Computed values

H-saturated Si(111) (one H bonded to each top Si atom) after 2.6 HCl per nm² have been adsorbed, removal of one surface atom as SiCl3(g), 1.15 nm^2 surface supercell by rev-vdW-DF2//r2SCAN+rVV10 (remark: not checked against measurements; a rebuilt layer, which a real surface needn't reach; an upper bound) => removal energy at the easiest site found, with any ligands taken from the surface 3.10 eV
Si0.5Ge0.5(100)-(2×1), with one H on each dimer atom, etch step (*Ge)(*GeH)(*Si)SiH + HF(g) + H2O(g) → (*Ge)(*GeH)(*Si)SiF + H2(g) + H2O(g) (HF replacing H, with H2O as the proton's relay), Si site with initial d(Si–H) = 1.49 Å, d(Si–Si) = 2.36 Å, d(Si–Ge) = 2.40, 2.45 Å, 1.22 nm² supercell by transition-state theory on ωB97M-V//r2SCAN+rVV10 (remark: r2SCAN+rVV10 missed its lab check on barriers; one random arrangement of the alloy) => log10 of the rate constant (s⁻¹) from the adsorbed state at 25 °C -8.8, log10 of the rate constant (s⁻¹) from the adsorbed state at 250 °C 0.1, log10 of the rate constant (s⁻¹) from the adsorbed state at 600 °C 4.7
amorphous SiO2 surface bearing 4.1 OH groups per nm², reaction AsH3 → AsH2* + H* (with the H going to the surface's O, opening one of the surface's Si-O bonds), simulation cell cross-section 1.45 nm² by HSE06-D3(BJ)//r2SCAN+rVV10 (remark: not checked against measurements; one patch of a glass that a learned potential made; the slab has a lower form) => reaction energy to the adsorbed products, relative to the separated reactants 0.53 eV
InGaZnO4 with an amorphous structure, O atom (bonded to 2 In and 1 Zn; 2.61 Å from the defect) at interstitial H (charge -1; as H on metal; nearest metals In at 1.8 Å, In at 2.0 Å, Ga at 3.0 Å, Ga at 3.0 Å and In at 3.1 Å) by r2SCAN (remark: not checked against measurements; a learned potential made the glass; usually not the lowest form at this charge; includes a lasting rearrangement of the glass; without the cell's charged background, about 0.2 eV higher per unit of positive charge; with the core hole its sign may differ) => O 1s binding energy shift without final-state effects, relative to the O average in the defect-free film -0.58 eV, O 1s binding energy shift without final-state effects, relative to the same atom in the absence of the defect -0.44 eV
stack of monoclinic HfO2(001) between TaC(001) electrodes, interface ID: 1 by LAK (remark: one small model of the interface; the same calculation in HSE06 failed its lab check on electron barriers) => hole barrier height from the Fermi level to the oxide VBM 4.18 eV
second intermediate in the aqueous oxidation of the Si-H bond of Si(GeH3)(SiH3)(OH)-H (a cluster model of SiGe) by peracetic acid, 3 further explicit waters, etchant at 1 mol/L, multistep oxidation; at this point: adduct by ωB97M-V/SMD//B3LYP-D4 => WBI of the Si–H bond to the leaving group 0.92, IAO charge on the central Si atom 0.65 e, partial charge on the leaving hydrogen from intrinsic atomic orbital analysis -0.14 e
RuSi in Pm-3m, No. 221, interstitial O atom (O_i), most favorable position, O 2-fold coordinated by Si by r2SCAN => Bader charge on O -1.63 e, O Bader volume 9.3 Å^3
amorphous phase of In-Ga-Zn-O with 4:1:1 cation stoichiometry, In atom (neighbours O at 2.08, 2.08, 2.10, 2.12 and 2.19 Å; nearest metal Ga at 3.01 Å; 2.25 Å from the defect) at an O vacancy (charge +2; the missing O was bonded to 3 In and 1 Zn; nearest metals In at 2.3 Å, In at 2.4 Å, In at 2.4 Å, Zn at 2.7 Å and Ga at 3.6 Å) by r2SCAN ΔSCF (remark: not checked against measurements; a learned potential made the glass; includes a lasting rearrangement of the glass; without the cell's charged background, about 0.2 eV higher per unit of positive charge) => In 3d BE shift vs. mean In BE of the defect-free film -0.02 eV
elementary step CoF2* → CoF* + F* at the Co/Si-terminated (100) surface of CoSi by harmonic transition-state theory on RPBE//rev-vdW-DF2 (remark: no saddle, as the path falls straight to the products) => log10 of the forward rate coefficient in s⁻¹ at 200 °C 13.0, log10 of the forward rate coefficient in s⁻¹ at 300 °C 13.1, log10 of the forward rate coefficient in s⁻¹ at 400 °C 13.1, 300 °C reverse rate constant per site at unit coverages, log10(k/s⁻¹) 7.9
Pca21 Sr:ZrO2 (6.25% Sr on the cation sublattice, 3.12% compensating V_O on the O sublattice, dopants filling adjacent (001) cation planes in sequence), uniform P → −P switching, polar ↔ spacer layer conversion, unstressed Zr30Sr2O62 cell by r2SCAN+rVV10 (remark: this method missed its lab check; real films switch at far lower fields) => intrinsic coercive field from the maximum slope of the switching path, forward 6.1 MV/cm, intrinsic coercive field for backward switching, from the steepest slope of the energy path 5.2 MV/cm
4H-SiC in P63mc, Co on Si's site, 4H polytype, charge -2, spin 3/2, on the hexagonal site of Si, about C3v symmetry, nucleus: Si with 4 C at 1.82 to 1.91 Å, 3.07 Å from the atom with the most spin, mean of 6 alike by PBEsol on HSE06 geometries (remark: the isotropic part lacks core polarization) => isotropic HFCC of ²⁹Si -3.59 MHz, axial spin-dipolar term b of the ²⁹Si A-tensor (A∥ = a_iso + 2b) -0.32 MHz
zinc-blende AlAs in F-43m, Ru on Al's site by HSE06 => Ru–As nearest-neighbour bond length for charge -2 2.44 Å, off-centre displacement of the Ru atom at charge -2 0.01 Å
bulk ferroelectric ZrO2 (Pca2_1), mechanically free by r2SCAN+rVV10 (remark: not checked against measurements) => spontaneous polarization normal to (111) (counted from cubic fluorite) 31.7 μC/cm²
amorphous In-Ga-Zn oxide (In:Ga:Zn = 2:1:1), H atom (neighbours Zn at 1.66 Å (which has 4 O), In at 1.84 Å (4 O); nearest O at 2.61 and 2.73 Å) at an O vacancy holding two H (charge 0; as two H on metals; the missing O was bonded to 1 In, 1 Ga and 2 Zn; nearest metals In at 1.9 Å, Ga at 2.0 Å, Zn at 2.1 Å, Zn at 2.2 Å and Zn at 3.6 Å) by LAK on r2SCAN geometries (remark: such values missed their lab check, which had only other elements; a learned potential made the glass) => ²H QCC (C_Q) 0.091 MHz, electric field gradient asymmetry parameter 0.01
clean (111)-oriented platinum surface, one impact of a neutral 6.8 eV Xe atom, 30° off-normal incidence, aimed along a line 0.83 Å from one top-layer Pt atom and 1.94 Å from another, substrate temperature 0 K, depths relative to the highest substrate atom, negative above it by r2SCAN molecular dynamics (remark: one trajectory, not a mean) => substrate kinetic energy E_k at 126.4 fs 2.86 eV, substrate kinetic energy E_k at 162.4 fs 2.11 eV, substrate kinetic energy E_k at 198.4 fs 1.52 eV, substrate kinetic energy E_k at 234.4 fs 1.55 eV, substrate kinetic energy E_k at 270.4 fs 1.46 eV, substrate kinetic energy E_k at 306.4 fs 1.80 eV
wurtzite ZnO in P6_3mc, No. 186, Bi substitutional on Zn (Bi_Zn), defect charge of +1 by r2SCAN => Bi-O bond length (3 nearest O atoms) 2.21 Å, stretching force constant between bismuth and each of its 3 nearest oxygen atoms 9.3 eV/Å², 4th shortest Bi–O interatomic distance 2.24 Å, bond-stretching force constant k between Bi and its 4th closest O atom 7.9 eV/Å²
gas-phase dissociative electron attachment e⁻ + Hf(MeCp)2Me(OMe) → Hf(MeCp)2(OMe)⁻ + CH3 by ωB97M-V//ωB97X-D3(BJ) (remark: not checked against measurements) => 0 K thermochemical threshold energy 2.85 eV
C36 TiCr2 in P63/mmc, r2SCAN structure by LAK + Boltzmann transport with a constant mean free path (remark: the same calculation in r2SCAN missed its lab check; the mean Hall coefficient's sign depends on the scattering that is assumed) => ordinary Hall coefficient for B ∥ a and ω_cτ ≪ 1 at 295 K (R_H < 0 for electrons) -2.54 ×10⁻¹⁰ m³/C, low-field ordinary Hall coeff. (295 K, B ∥ c, n-type negative) 3.77 ×10⁻¹⁰ m³/C, direction-averaged ordinary low-field Hall coefficient R_H at 295 K (negative for electrons) -0.435 ×10⁻¹⁰ m³/C
the gas-phase ligand exchange GeH4 + Zn(C2H5)2 → GeH3CH2CH3 + ZnH(C2H5) by ωB97X-D3(BJ) => ΔS‡ (298 K, 1 bar, singlet path, vs. separated reactants) -157.3 J/(mol K), ZPE(TS) − ΣZPE(isolated reactants) for the singlet path 4.4 kJ/mol
wurtzite GaN in P6_3mc, No. 186, Au substitutional on Ga (Au_Ga), charge state +1, 3 unpaired electrons, free-carrier scattering neglected, defect concentration 1 × 10²⁰ cm⁻³ by r2SCAN + T-matrix and Boltzmann transport (remark: this method missed its lab check on dopants that give free carriers; leaves out scattering by the defect's spin or reorientation) => average phonon-defect scattering rate at 1 THz due to the mass difference only 0.17 ns⁻¹, average phonon-defect scattering rate at 1.5 THz due to the mass difference only 1.1 ns⁻¹, average phonon-defect scattering rate at 2 THz due to the mass difference only 5.2 ns⁻¹, average phonon-defect scattering rate at 3 THz due to the mass difference only 110 ns⁻¹, average phonon-defect scattering rate at 4 THz due to the mass difference only 75 ns⁻¹, average phonon-defect scattering rate at 6 THz due to the mass difference only 33 ns⁻¹
BH2OC(CH3)(CHC(CH3)(O)) adsorbed on Ni(111) by optB88-vdW//rev-vdW-DF2 (remark: the same calculation in rev-vdW-DF2 missed its lab check) => chemisorption or physisorption energy (negative if bound) -1.31 eV, ΔE_form (ref. BH3(g), H2O(g), CH4(g), H2(g)) 2.17 eV
isolated slab with 4 metal-atom layers built from bulk ferroelectric Pca21 Hf0.5Zr0.5O2 in the (010) orientation, polar axis [001], Hf planes alternating with Zr planes, O → 2 F substitution at a coverage of 2 per 27 Å² on each surface by r2SCAN+rVV10 (remark: not checked against measurements; it may have no barrier to the lower form; only metastable) => surface energy γ (mean of both faces, relative to the crystal and free HF and H2O at 0 K) -0.89 J m⁻², energy with respect to the bulk monoclinic (P21/c) phase and isolated HF and H2O molecules at 0 K -332.0 meV per cation, E_sub per substitution of 2 F for one O on the pristine slab, using HF and producing H2O (negative when energetically favoured) -2.550 eV, ΔE above the lowest-energy configuration found for the same film 175 meV per cation, magnitude of the vacuum potential step across the slab 2.10 eV, IE shift vs. bare film (from bulk E_v, avg. of both faces) 1.20 eV
Si(nPr)Cl3 adsorbed on bare Co(0001), molecular adsorption, coverage 1.19 nm⁻² by r2SCAN+rVV10 (remark: this method missed its lab check; at best metastable, as a reacted form is lower in r2SCAN+rVV10) => E_slab+ads − E_slab − E_ads,free -0.81 eV
reaction WO(Cp)* → W(Cp)* + O* on W(110) by rev-vdW-DF2 (remark: this method missed its lab check; the barrier may be too low, as DFT didn't follow the whole path) => activation energy from the adsorbed reactant 0.86 eV